Calculated properties

At the r²SCAN level, a slab model of the (001) surface of CaNiIn2 (thickness ~8 Å, Cd replacing the outermost In atoms) shows a density of states within about 0.2 eV of the Fermi level of 0.482 states/eV per atom. According to r²SCAN, the (110) surface of MgSc2Zn [P4mm] (6.6 Å film) has a mean distance to the nearest neighbour of 2.863 Å, a distance between the film's outermost nuclei of 4.431 Å and a shortest distance between two atoms of 2.741 Å. According to MACE-MPA-0 (machine-learned potential), Zn_Al (6-fold site) in brownmillerite dicalcium aluminate (sublattice concentration 1/8) has a substitution energy of 4.76 eV. According to MACE-MPA-0 (machine-learned potential), PtPd5 [C2/m, No. 12] has a formation energy of -0.02 eV/atom. At the r²SCAN level, a (110)-oriented MgTiIrGa surface [F-43m, No. 216] (10.9 Å thick film) shows a theoretical band gap of 0.00 eV. At the PBEsol level, Ni_In in indium(III) nitride [F-43m, No. 216] (with 6.25% nickel) shows a net spin moment of the cell of 2.926 μB and a largest spin moment on one atom of 1.550 μB. According to r2SCAN+rVV10, Co3Ni3Si4 [Pmm2, No. 25] has a density of states within about 0.4 eV of the Fermi level of 0.543 states/eV per atom, a spin polarisation near the Fermi level of -22.27 % and a largest spin moment on one atom of 1.320 μB. At the PBEsol level, MgFeRhPt [F-43m, No. 216] shows a density of states within about 0.4 eV of the Fermi level of 0.872 states/eV per atom, a spin polarisation near the Fermi level of -74.28 % and a largest spin moment on one atom of 3.243 μB. According to HISS, a (100)-oriented perovskite sodium iron trifluoride surface (8.5 Å thick film) (remark: doubtful: this k-mesh is coarse for a metal) has an electron affinity of 1.87 eV. According to HSE06, Zn2SeTe [I-42d] has a lattice constant a of 5.924 Å, a lattice constant c of 11.83 Å, a density of 5.395 g/cm³, a mean distance to the nearest neighbour of 2.526 Å and a shortest distance between two atoms of 2.486 Å. According to PBEsol, a (11-20)-oriented ordered LiBa0.5Ca0.5P surface [P-3m1, No. 164] (8.8 Å thick film) has a surface energy of 0.75 J/m2. At the PBEsol level, Ga_Si (site 2 of 5) in Si4C [Imm2, No. 44] (sublattice concentration 1/40) (remark: doubtful: it relaxed to a cell whose proportions differ from the given one's by over 8%) shows a density of states within about 0.4 eV of the Fermi level of 0.122 states/eV per atom. At the PET-OMat-S (machine-learned potential) level, S_Te in rock-salt indium monotelluride (sublattice concentration 1/16) shows a substitution energy of 0.03 eV. At the r²SCAN level, a (100)-oriented MgNi2P2 surface [I4/mmm, No. 139] (11.5 Å thick film) shows a density of states within about 0.2 eV of the Fermi level of 0.400 states/eV per atom. At the PBEsol level, Ga_Si (next to 3 Si and 6 Y) in Y3Si4 [Cmcm, No. 63] (with 12.5% gallium) shows a density of states within about 0.4 eV of the Fermi level of 0.462 states/eV per atom. At the PET-OMat-S+D3(BJ) (machine-learned potential) level, Cs2InCl5 [I4mm, No. 107] shows a formation energy of -1.89 eV/atom. At the M11-L level, neutral V_W in CoNiW2P4 [P-3m1, No. 164] (32 atoms per supercell) shows a density of states within about 0.4 eV of the Fermi level of 0.303 states/eV per atom. According to HSE06, a (11-20)-oriented CoPtCu4 surface [P-3m1, No. 164] (7.8 Å thick film) has a theoretical band gap of 0.00 eV. According to HSE06, a neutral O vacancy (site 1 of 2) in Sr5AgO6 [C2/m] (36-atom cell) has a density of states within about 0.4 eV of the Fermi level of 0.266 states/eV per atom. According to PET-OMat-S (machine-learned potential), Li4OBr2 [I4/mmm, No. 139] has a volume of 15.4 Å³/atom. According to HSE06, a (100)-oriented LaCoGeN surface [P4/nmm, No. 129] (7.6 Å thick film) has a density of states within about 0.2 eV of the Fermi level of 0.240 states/eV per atom. According to HSE06, a (110)-oriented V3Ir surface [Fm-3m, No. 225] (6.3 Å thick film) has a density of states within about 0.2 eV of the Fermi level of 0.746 states/eV per atom. According to optPBE-vdW, PuOBr [P4/nmm] has a largest spin moment on one atom of 4.995 μB. According to rVV10, a two-dimensional crystal of SbAsO3 [P21/c, No. 14] (2L) has a cleavage energy of 0.46 J/m2.